Computed values

With r²SCAN+rVV10, we obtain for BaMg2RhH8 (space group R-3m, no. 166) a minimum ħω_p over polarizations of 2.30 eV, a solar absorption efficiency of a flat surface of 73 %, a −ε′/ε″ (633 nm) of 0.00, a reflectance at 633 nm of 13 %, a light transmittance τ_v of a layer of thickness 10 nm under daylight illumination of 67 % and a reflectance difference between polarizations at 633 nm of 17 points.
With r²SCAN+rVV10, we obtain for LuCI (space group C2/m) a minimum ħω_p over polarizations of 0.74 eV, a solar absorption efficiency of a flat surface of 61 %, a −ε′/ε″ (633 nm) of 0.00 and a reflectance at 633 nm of 34 %.
With r2SCAN meta-GGA, we obtain for KSr2Rh (space group P-3m1, no. 164) a minimum ħω_p over polarizations of 2.84 eV, a solar absorption efficiency of a flat surface of 49 %, a −ε′/ε″ (633 nm) of 0.40, a reflectance at 633 nm of 47 %, a light transmittance τ_v of a layer of thickness 10 nm under daylight illumination of 55 % and a reflectance difference between polarizations at 633 nm of 1 points.
Calculations on Zr2B (space group P-3m1, no. 164) (wavelength: 633, thickness: 10) with DFT (PBEsol) yield a minimum ħω_p over polarizations of 2.41 eV, an ω_p,mid/ω_p,max (principal values) of 1, a reflectance at 633 nm of 54 %, a −ε′/ε″ (633 nm) of 0.08, a lightness L* of 78 and a red–green coordinate a* of -2.
With r2SCAN meta-GGA, we obtain for NaCuSb (space group F-43m, no. 216) a minimum ħω_p over polarizations of 5.50 eV, a solar absorption efficiency of a flat surface of 38 %, a −ε′/ε″ (555 nm) of 0.35, a reflectance at 555 nm of 28 %, a light transmittance τ_v of a layer of thickness 10 nm under daylight illumination of 84 % and a reflectance difference between polarizations at 555 nm of 0 points.
Calculations on Pb2YPdO6 (space group Cmmm) with r2SCAN meta-GGA yield a minimum ħω_p over polarizations of 1.14 eV, a solar absorption efficiency of a flat surface of 74 % and a light transmittance τ_v of a layer of thickness 200 nm under daylight illumination of 1 %.
With DFT (PBEsol), we obtain for Mg4Hf3TiRh8 (space group Pm-3m) (wavelength: 633, thickness: 10) a minimum ħω_p over polarizations of 2.89 eV, an ω_p,mid/ω_p,max (principal values) of 1, a reflectance at 633 nm of 45 %, a −ε′/ε″ (633 nm) of 0.24, a lightness L* of 69 and a red–green coordinate a* of -2.
Calculations on NaMgPd2Sb2 (space group P-4m2) with r2SCAN meta-GGA yield a minimum ħω_p over polarizations of 5.61 eV, a solar absorption efficiency of a flat surface of 29 %, a −ε′/ε″ (633 nm) of 3.40, a reflectance at 633 nm of 83 % and a light transmittance τ_v of a layer of thickness 10 nm under daylight illumination of 81 %.
With r2SCAN meta-GGA, we obtain for MoReO6 (space group Fm-3m) a minimum ħω_p over polarizations of 4.82 eV, a solar absorption efficiency of a flat surface of 47 %, a −ε′/ε″ (633 nm) of 0.00, a reflectance at 633 nm of 3 %, a light transmittance τ_v of a layer of thickness 10 nm under daylight illumination of 90 % and a reflectance difference between polarizations at 633 nm of 0 points.
Calculations on MgCuGe (space group P4/nmm, no. 129) with r2SCAN meta-GGA yield a minimum ħω_p over polarizations of 4.82 eV, a solar absorption efficiency of a flat surface of 40 %, a −ε′/ε″ (250 nm) of 0.80, a reflectance at 250 nm of 59 % and a light transmittance τ_v of a layer of thickness 10 nm under daylight illumination of 55 %.
Calculations on LiYI3 (space group P6322) with r²SCAN+rVV10 yield a minimum ħω_p over polarizations of 0.98 eV and a solar absorption efficiency of a flat surface of 77 %.
Calculations on Hg4BClF3 (space group Pm, no. 6) with r²SCAN+rVV10 yield a minimum ħω_p over polarizations of 0.20 eV, a solar absorption efficiency of a flat surface of 55 %, a −ε′/ε″ (633 nm) of 0.35 and a reflectance at 633 nm of 43 %.
With DFT (PBEsol), we obtain for GeSb (space group Fm-3m, no. 225) (wavelength: 532, thickness: 10) a minimum ħω_p over polarizations of 11.09 eV, a transparency bandwidth above the lowest plasmon energy of 0.00 eV, a reflectance at 532 nm of 92 %, a −ε′/ε″ (532 nm) of 4.33, a lightness L* of 97 and a red–green coordinate a* of 0.00.
Calculations on InSn5Ta2S4 (space group P-6m2) with r²SCAN+rVV10 yield a minimum ħω_p over polarizations of 2.09 eV, a solar absorption efficiency of a flat surface of 31 %, a −ε′/ε″ (633 nm) of 0.66, a reflectance at 633 nm of 71 %, a light transmittance τ_v of a layer of thickness 10 nm under daylight illumination of 22 % and a reflectance difference between polarizations at 633 nm of 14 points.
Calculations on RaAu (space group Pm-3m) (wavelength: 633, thickness: 10) with DFT (PBEsol) yield a minimum ħω_p over polarizations of 5.57 eV, an ω_p,mid/ω_p,max (principal values) of 1, a reflectance at 633 nm of 48 %, a −ε′/ε″ (633 nm) of 0.21, a lightness L* of 72 and a red–green coordinate a* of 1.
With DFT (PBE), we obtain for Na3Be4As4 (space group P-6m2, no. 187) (wavelength: 1550, thickness: 10) a minimum ħω_p over polarizations of 2.63 eV, a transparency bandwidth above the lowest plasmon energy of 0.98 eV, a reflectance at 1550 nm of 89 %, a −ε′/ε″ (1550 nm) of 5.43, a lightness L* of 59 and a red–green coordinate a* of -7.
With r2SCAN meta-GGA, we obtain for PdCd2 (space group Pnma, no. 62) (wavelength: 633, thickness: 10) a minimum ħω_p over polarizations of 5.42 eV, a reflectance at 633 nm of 82 %, a −ε′/ε″ (633 nm) of 1.96, a lightness L* of 90, a red–green coordinate a* of -2 and a b* value of 20.
With DFT (PBEsol), we obtain for Sc2TiN3 (space group P-3m1) (wavelength: 633, thickness: 10) a minimum ħω_p over polarizations of 3.23 eV, an ω_p,mid/ω_p,max (principal values) of 1, a reflectance at 633 nm of 26 %, a −ε′/ε″ (633 nm) of 0.00, a lightness L* of 55 and a red–green coordinate a* of 6.
Calculations on Nb4FeSi (space group P4/mcc) (wavelength: 633, thickness: 200) with r2SCAN meta-GGA yield a minimum ħω_p over polarizations of 1.76 eV, an ω_p,mid/ω_p,max (principal values) of 0.73, a reflectance at 633 nm of 58 %, a −ε′/ε″ (633 nm) of 0.00, a lightness L* of 81 and a red–green coordinate a* of 0.00.
With DFT (PBEsol), we obtain for ScSn3 (space group Cmcm, no. 63) (wavelength: 633, thickness: 10) a minimum ħω_p over polarizations of 3.53 eV, an ω_p,mid/ω_p,max (principal values) of 0.98, a reflectance at 633 nm of 70 %, a −ε′/ε″ (633 nm) of 0.61, a lightness L* of 85 and a red–green coordinate a* of 2.
Calculations on Ti4CNF4 (space group P2/m) with r²SCAN+rVV10 yield a minimum ħω_p over polarizations of 0.18 eV, a solar absorption efficiency of a flat surface of 43 %, a −ε′/ε″ (633 nm) of 0.00, a reflectance at 633 nm of 54 % and a reflectance difference between polarizations at 633 nm of 16 points.
Calculations on MgCu2-type BaPt2 (wavelength: 633, thickness: 10) with DFT (PBE) yield a minimum ħω_p over polarizations of 3.45 eV, a reflectance at 633 nm of 64 %, a −ε′/ε″ (633 nm) of 0.17, a lightness L* of 82, a red–green coordinate a* of -2 and a b* value of 23.
Calculations on KZr2CO2 (space group P-3m1, no. 164) (wavelength: 633, thickness: 10) with r2SCAN meta-GGA yield a minimum ħω_p over polarizations of 0.48 eV, a transparency bandwidth above the lowest plasmon energy of 0.45 eV, a reflectance at 633 nm of 13 %, a −ε′/ε″ (633 nm) of 0.00, a lightness L* of 54 and a red–green coordinate a* of -7.
With DFT (PBEsol), we obtain for SnNb2CCl2 (space group P-3m1, no. 164) (wavelength: 633, thickness: 10) a minimum ħω_p over polarizations of 0.54 eV, a reflectance at 633 nm of 57 %, a −ε′/ε″ (633 nm) of 0.26, a lightness L* of 82, a red–green coordinate a* of -4 and a b* value of 3.